* monoclinic FeNi4Al (C2/m), (100) surface, 3.8 Å film: r2SCAN net magnetic moment 0.90 μB/atom
* Nb2PtAl3 (P63/mmc), (10-10) surface, 13.5 Å film: r2SCAN mean distance to the nearest neighbour 2.614 Å, distance between the film's outermost nuclei 12.25 Å, shortest distance between two atoms 2.426 Å
* SrPt4Ga2 (P42/mnm), (001) surface, 6.0 Å film: r2SCAN mean distance to the nearest neighbour 2.561 Å, distance between the film's outermost nuclei 4.204 Å, shortest distance between two atoms 2.451 Å
* orthorhombic Sr2BN2F (Pnma), substitutional S on the N site (6-fold site), 1 in 16: r2SCAN+D4 net spin moment of the cell 1 μB, largest spin moment on one atom 0.092 μB